[DFT-PBE] ordered Ta₀.₅Nb₀.₅N (space group Pmm2, orthorhombic), under an applied pressure of 3 GPa: density of states within about 0.2 eV of the Fermi level = 0.057 states/eV per atom
[hybrid DFT (HSE06)] CsRbH2 (space group P4/mmm): theoretical smallest direct gap = 3.794 eV
[DFT-PBEsol] ordered Hf₀.₅Zr₁.₅NbN₃ (space group P3m1, trigonal), -1% biaxial strain parallel to (0001): density of states within about 0.4 eV of the Fermi level = 0.372 states/eV per atom, mean in-plane stress, positive in tension = -5.005 GPa
[DFT-PBEsol] γ-VH₂: lowest optical phonon at the zone centre (negative if imaginary) = 1208 cm⁻¹